| crystal | system | theory | remark | result |
|---|---|---|---|---|
| TiN(100) (clean surface) | reaction MoCl5 → MoCl4* + Cl* at a full inhibitor layer of 1,2-ethanedithiol (bound by ethanedithiol → C2H5S2* + ½ H2; 3.4 per nm²), 1.78 nm² cell, gas at 10 Pa | transition-state theory on optB88-vdW//r2SCAN+rVV10 | not checked against measurements; from a constrained structure, not a true saddle; its electronic state is in doubt; other bonds change too; the adsorbed precursor is ionized, so this holds only at about one per cell; the inhibitors move aside, over an unknown barrier; the rate leaves out the wait in a deeper state, so may be far too fast; the reference layer relaxed to a lower form; the top may be a constrained point on the way into the layer; with estimated vibrations | log10(net TOF / s⁻¹) at 250 °C, without competing reactions 4.1; log10(net TOF / s⁻¹) at 400 °C, without competing reactions 3.0; log10(net TOF / s⁻¹) at 550 °C, without competing reactions -0.1 |
| bare Ru(0001) | tricarbonyl(trimethylenemethane)ruthenium adsorbed on a full inhibitor layer of (3-aminopropyl)triethoxysilane (bound by APTES → SiC9H22NO3* + ½ H2; 1.3 per nm²), less one molecule per cell,, 1.57 nm² cell, gas at 10 Pa | transition-state theory on optB88-vdW//r2SCAN+rVV10 | not checked against measurements; with estimated vibrations | log10 θeq of the intact molecule at 250 °C, neglecting reactions -5.3 |
| methylated amorphous SiO2 (a model of SiOCH), with 2.8 Si-CH3 and 1.4 OH per nm², carrying the product of O-H* + MoCp2H2 → O-MoH2(C5H5)* + CpH | reaction MoH2(C5H5)* + H2 → MoH3* + CpH, 1.45 nm² cell, gas at 10 Pa | transition-state theory on ωB97M-V//r2SCAN+rVV10 | not checked against measurements; a higher saddle may lie on the way; an unconfirmed saddle; one patch of a glass that a learned potential made; the slab may have a lower form | log10(net TOF / s⁻¹) at 150 °C, without competing reactions -28.2; log10(net TOF / s⁻¹) at 250 °C, without competing reactions -21.2; log10(net TOF / s⁻¹) at 350 °C, without competing reactions -16.5; log10(net TOF / s⁻¹) at 450 °C, without competing reactions -13.1 |
| OH-terminated amorphous HfO2 (6.7 OH nm⁻²) | reaction [C8H17O3P]* + HfCl4 → Cl* + [C8H17O3P]HfCl3* at a full inhibitor layer of octylphosphonic acid (bound by OctPO3H2 + OH* → PC8H17O3* + H* + H2O; 5.0 per nm²), 1.19 nm² cell, gas at 10 Pa | transition-state theory on r2SCAN+rVV10 | not checked against measurements; one patch of a glass that a learned potential made; the product can fall back, so it assumes a further step that takes 1 s; the reference layer relaxed to a lower form; the top may be a constrained point on the way into the layer; with estimated vibrations | log10(net TOF / s⁻¹) at 150 °C, without competing reactions -20.3; log10(net TOF / s⁻¹) at 250 °C, without competing reactions -19.1; log10(net TOF / s⁻¹) at 350 °C, without competing reactions -18.4 |